DFT results

* Zr6TiSb2 [P-62m]: r2SCAN electrons outside the atoms per formula unit 0.04
* La3Sc2Sn3 [P63/mcm]: r2SCAN electrons outside the atoms per formula unit 0.09
* Mg14NbSn [Amm2]: r2SCAN electrons outside the atoms per formula unit 0.99
* SmScGe [I4/mmm]: r2SCAN electrons outside the atoms per formula unit 0.09